| Formula | Symmetry | System | Functional | Remark | Result |
|---|---|---|---|---|---|
| reaction AlCl2(NC4H8)(g) + e⁻ → AlCl(NC4H8)⁻(g) + Cl(g) | - | ligand: pyrrolidino | CCSD(T)//ωB97X-D3(BJ) | not checked against measurements | thermochemical threshold energy at 0 K 3.30 eV |
| one Y atom on suspended single-layer 1H-WS2 with two adjacent S2 double vacancies, each an empty column | - | - | r2SCAN+rVV10 | this method missed its lab check | energy relative to the free atom (at the transition state for passing through) -1.93 eV; energy relative to bulk Y (at the transition state for passing through) 2.40 eV; energy relative to an adatom on the pristine sheet (at the transition state for passing through) 0.04 eV |
| cation-codoped polar orthorhombic Hf0.5Zr0.5O2 containing Y (3.12% of cation sites) and Ta (3.12% of cation sites) | - | no applied stress, one quasirandom Hf15Zr15YTaO64 supercell, single-domain homogeneous reversal, Pbcm-mediated, O crossing from one side of the cation planes to the other | DFT (r2SCAN) | the same calculation in r2SCAN+rVV10 missed its lab check; real films switch at far lower fields | intrinsic coercive field from the path's steepest slope (forward) 17.0 MV/cm; intrinsic coercive field from the path's steepest slope (backward) 17.2 MV/cm |
| Na–Mg pair (neutral atoms, isolated) | - | lowest-lying state found, measured from the free-atom dissociation limit | scalar-relativistic MP2 | not checked against measurements | interaction energy (0.1 Å apart) 9933.0 eV; interaction energy (0.125 Å apart) 6979.0 eV; interaction energy (0.15 Å apart) 5165.2 eV; interaction energy (0.2 Å apart) 3109.4 eV; interaction energy (0.25 Å apart) 1989.5 eV; interaction energy (0.3 Å apart) 1320.1 eV |
| the reaction CH2C(CH)CH2* → CH2C(C)CH2* + H* on Al-terminated θ-CuAl2(001) | - | - | RPBE//rev-vdW-DF2 | not checked against measurements; the surface itself rearranges | reaction energy (each species adsorbed separately) 0.47 eV |
| Y6Pt13Al4 | Im-3m, cubic | r2SCAN-relaxed structure | r2SCAN + SOC | - | product ρλ of resistivity and mean free path (constant mean free path) 35.1 ×10⁻¹⁶ Ω m² |
| gas-phase dissociation InMe(iBu) → InMe + iBu | - | - | r2SCAN-D4//ωB97X-D3(BJ) | not checked against measurements | bond dissociation energy at 0 K 0.92 eV |
| h-BN | P63/mmc, hexagonal | Ni_B defect | r2SCAN+rVV10 | - | Bader charge of the Ni atom (defect charge -1) 1.00 e; Bader charge of the Ni atom (defect charge -2) 0.76 e |
| clean amorphous Al2O3 surface | - | reaction AlCl3(CO)2* + 3 H* (on O) → Al vacancy holding 3 H + AlCl3(CO)2(g) at a top Al atom (originally bonded to 3 O), cell area 1.11 nm² | HSE06-D3(BJ)//r2SCAN+rVV10 | not checked against measurements; a state may be metastable; one patch of a glass that a learned potential made | desorption energy of the etch product 2.31 eV |
| C_i at the (111) twin boundary in NiSi (MnP structure) | - | 2.63 solute atoms/nm² | LAK + Landauer transport | the same calculation in r2SCAN missed its lab check on pure metals' clean boundaries; the functionals differ widely on the added resistance; may not be converged | specific resistance added to the clean boundary's -0.17 fΩ m²; specific resistance 1.45 fΩ m²; mean electron reflection probability 46.9 %; Landauer conductance per area 0.3224 ×10¹⁵ S/m² |
| Y-doped rutile TiO2 with 2 Y replacing Ti and 1 O vacancy per 8 formula units | - | film orientation: (101), in-plane lattice: clamped to IrO2, space group: P1, configuration: lowest in energy found, axes: ideal rutile cell | PBEsol on r2SCAN+rVV10 geometries | not checked against measurements; the rutile cell is partly reconstructed | mean Born effective charge of O along a -2.64 e; mean Born effective charge of O along b -2.61 e; mean Born effective charge of O along c -2.89 e |
| an interstitial O2 molecule in amorphous Ga-Zn oxide (Ga:Zn = 1:2) | - | at a site beside a void where it rests at charge 0 as a triplet O2 molecule, with O bonded to no metal, and O bonded to no metal | DFT (r2SCAN) | a learned potential made the glass; not checked against measurements, and a related check on crystals missed; one site in one model; includes a lasting rearrangement of the glass | effective correlation energy U -0.16 eV |
| Si(110) surface covered with adsorbed hydrogen | - | reaction GeH2(g) + H* → GeH3* (insertion in a surface bond) at a surface Si atom, surface supercell of 1.25 nm² | HSE06-D3(BJ)//r2SCAN+rVV10 | not checked against measurements | activation barrier (from the adsorbed state) 0.21 eV; transition-state energy (relative to the separated reactants) -0.75 eV; reverse barrier 1.49 eV |
| dissociation step *CCN → *CN + *C on the (10-15) facet of Ru | - | - | r2SCAN+rVV10//rev-vdW-DF2 | not checked against measurements | reaction energy (each species adsorbed separately) -0.79 eV |
| Pt(111) with 5.6 Cl/nm² on the terrace | - | etch step *PtCl + *Cl → PtCl2(g) (the Pt is an adatom, and takes Cl from the terrace), cell area 1.07 nm² | rev-vdW-DF2//r2SCAN+rVV10 | not checked against measurements; its electronic state is in doubt | reaction energy (to the adsorbed products, before desorption) -0.11 eV; reaction energy (to the adsorbed product in its lowest form found) -0.39 eV |
| Sb on In's site beside a vacancy of Se in free-standing monolayer InSe | - | - | hybrid DFT (HSE06) | - | most stable charge with Fermi level in mid gap 0.00 e; highest stable charge 2 e; lowest stable charge -1 e |
| amorphous indium-gallium oxide (1:5 In:Ga) | - | O atom (bonded to 1 In and 2 Ga; 3.50 Å from the defect) at interstitial H (charge -1; as H on metal; nearest metals Ga at 1.6 Å, Ga at 2.0 Å, Ga at 2.4 Å, In at 3.1 Å and Ga at 3.2 Å) | DFT (r2SCAN) | such values missed their lab check; a learned potential made the glass; usually not the lowest form at this charge | quadrupole coupling C_Q of ¹⁷O 6.01 MHz; field-gradient asymmetry η 0.38 |
| cyclo[CH(SiH3)CHCHCHCH](ads) → cyclo[CH(SiH2)CHCHCHCH](ads) + H(ads) over Si-terminated Mo3Si (110) | - | - | r2SCAN+rVV10//rev-vdW-DF2 | the same calculation in rev-vdW-DF2 missed its lab check; the top lies below the separated reactants or products | activation barrier from the adsorbed reactant 0.14 eV; energy of the transition state relative to the gas-phase reactant -2.02 eV |
| TiSi2 | Fddd, orthorhombic | unsupported 0.85-nm-thick nanosheet with (001) faces, made, 4-atomic-layer slab, axes chosen so that a < b < c, current in the [1-10] direction at 300 K, from atomic-sphere projections | DFT (r2SCAN) | - | share of the ballistic conductance (layer 1 from the top, Ti/Si) 32.1 %; share of the ballistic conductance (layer 2 from the top, Ti/Si) 17.9 % |
| reactant complex of the gas-phase reaction Al(CH3CH(CH3)O)(CH3)2 + Si(NH2)4 → Al(CH3CH(CH3)O)(CH3)(NH2) + Si(CH3)(NH2)3 | - | singlet; second reactant: a molecular model of an amino group; surface modeled: silicon nitride | r2SCAN-D4//ωB97X-D3(BJ) | not checked against measurements | enthalpy at 298 K relative to the separated reactants -119.8 kJ/mol |
| gaseous SiCl(NH2) | - | name: amidochlorosilicon | ωB97M-V//ωB97X-D3(BJ) | - | Si 3s share of the orbital emptied by vertical ionization 38 %; Si 3p share of the orbital emptied by vertical ionization 29 %; Cl 3p share of the orbital emptied by vertical ionization 21 %; N 2p share of the orbital emptied by vertical ionization 4 %; root-mean-square radius of the orbital emptied by vertical ionization 1.7 Å |
| T-phase (P42/nmc) HfO2 (100) film with 8 layers of metal ions and vacuum on both sides | - | planes indexed using lattice constants 3.6, 3.6, 5.2 Å, after adsorption of 5 H2O on each face of the 37 Å² cell | LDA on r2SCAN+rVV10 geometries | the same calculation in r2SCAN+rVV10 missed its lab check; it may have no barrier to the lower form; rough, as the bare film leaves this phase; only metastable | energy change from the bare film (per H2O taken up, negative if favorable) -1.335 eV |
| adsorbed Al(CH3)I2 on Al/Sc-terminated Al3Sc(111) | - | - | detailed balance with unit sticking on rev-vdW-DF2 | this method missed its lab check on binding energies | log10 of the desorption rate constant in s⁻¹ (200 °C) -5.6; log10 of the desorption rate constant in s⁻¹ (300 °C) -1.7; log10 of the desorption rate constant in s⁻¹ (400 °C) 1.1 |
| Cu | Fm-3m, cubic | unsupported 0.62-nm-thick nanosheet with (111) faces, made, slab of 3 atomic layers, ordered N adlayer (9 atoms/nm²) on the top surface, 300 K, transport along [1-21] | RPBE on rescaled r2SCAN geometries | not checked against measurements | ballistic conductance per width 6.24 G₀/nm; ballistic conductance per cross-sectional area 0.760 ×10¹⁵ S/m²; ratio to the bulk's ballistic conductance per area 0.708; ratio to the bulk's conductivity (at the same constant relaxation time) 0.350; ratio to the clean film's ballistic conductance (along the same crystal direction) 0.680 |
| SrTiO3 perovskite with 2 Ta on Ti sites and 1 strontium vacancy per 4 f.u. | - | most favorable arrangement found, cell and ions relaxed, space group C2, referred to pseudo-cubic axes a ≤ b ≤ c | DFT-PBEsol | not checked against measurements; the cell is polar, so this may be a frozen ferroelectric's response; omits the quantum motion that keeps real SrTiO3 non-polar; includes local shifts around the defects | ionic polarization from formal charges 5.8 μC/cm² |
| the aqueous equilibrium [Cr(H2O)6]³⁺ + C3H4N2 ⇌ [Cr(C3H4N2)(H2O)5]³⁺ + H2O | - | ligand, in any protonation state: imidazole | PBE0-D3(BJ)/SMD//B3LYP-D4 with 12 explicit outer waters | the same calculation in ωB97M-V/SMD missed its lab check; the method's mean absolute error on like measurements is 2.2 log units | log10 of the binding constant at 25 °C 5.3 |
| amorphous InGaZnO4 with a low mass density of 4.75 g cm⁻³ | - | O atom (bonded to 3 In and 1 Zn; 3.09 Å from the defect) at an O vacancy holding two H (charge 0; as two H on metals; the missing O was bonded to 1 In, 1 Ga and 1 Zn; nearest metals Ga at 2.0 Å, Zn at 2.2 Å, In at 2.2 Å, Ga at 3.0 Å and Zn at 3.7 Å) | DFT (r2SCAN) | such values missed their lab check; a learned potential made the glass | quadrupole coupling C_Q of ¹⁷O 2.47 MHz; field-gradient asymmetry η 0.45 |
| Si3N4 | - | Si PKA, β-Si3N4 type, single 81 eV recoil event from a site 4-fold coordinated by N, 182-atom simulation cell at 0 K, initial velocity along [-0.9 -0.1 1 -0.09], 56° from head-on with a bonded atom, N lying 3.0 Å along the initial line of flight and 1.3 Å off it | r2SCAN molecular dynamics | - | distance of the struck atom from its site (at 3.35 fs) 0.77 Å; distance of the struck atom from its site (at 4.82 fs) 1.10 Å; distance of the struck atom from its site (at 7.38 fs) 1.64 Å; distance of the struck atom from its site (at 11.22 fs) 2.38 Å; distance of the struck atom from its site (at 16.23 fs) 3.24 Å; distance of the struck atom from its site (at 24.22 fs) 4.52 Å |
| gaseous GeCl4(NHMe2)⁺ | - | doublet, in loosely held pieces, cation of: tetrachloro(dimethylamine)germanium | ωB97X-D3(BJ) | - | zero-point energy 2.655 eV |
| polar o-Hf0.5Zr0.5O2 with 6.25% of the cations replaced by Ge | - | stress-free, one Hf15Zr15Ge2O64 SQS, most favourable unconstrained ferroelectric reversal path identified in a cell of 32 f.u. | HSE06 on r2SCAN+rVV10 geometries | the saddle is unconfirmed | calculated band gap (at the transition state) 5.77 eV |
| clean wurtzite ZnO(10-10) surface | - | reaction Zn* + 2 HCl(g) + 2 THF(g) → Zn vacancy holding 2 H + ZnCl2(THF)2(g) at a top Zn atom (originally bonded to 3 O), cell area 1.34 nm² | r2SCAN+rVV10 | not checked against measurements | overall reaction energy per atom removed -2.83 eV |
| gaseous GeCl2(NMe2)2 | - | name: dichlorobis(dimethylamino)germane | ωB97X-D3(BJ) | - | zero-point energy 4.606 eV |